Calculated properties

EuIrGa [Pnma, orthorhombic] by r²SCAN → maximum local moment m_max 6.70 Bohr magnetons, volume magnetization μ0M 1.35 T, unsigned degree of spin polarisation at EF 46 %, FM stabilisation energy against the most favourable competing order 9 meV per magnetic atom